[r²SCAN] quaternary Heusler MnFeCoGa (F-43m): mass density = 8.19 g/cc, energy relative to competing phases = 156 meV atom⁻¹, atomization energy per atom = 3.94 eV/atom, density of states at the Fermi level = 0.44 per eV per atom